Computed values

DFT (PBEsol) predicts that AlPbCu₂Co₂Ti₂ [P4̄m2] has a formation energy of -0.22 eV/atom.

DFT (r2SCAN) gives Hf3W [Immm] a formation energy of 0.10 eV/atom.

DFT (r2SCAN) predicts that RbInMo₂O₈ (rubidium indium molybdate) [P3̄m1] has a formation energy of -2.18 eV/atom.

MACE-MPA-0 (machine-learned potential) gives IrCuLa₂As₂O₂ [P4̄m2] a formation energy of -1.83 eV/atom.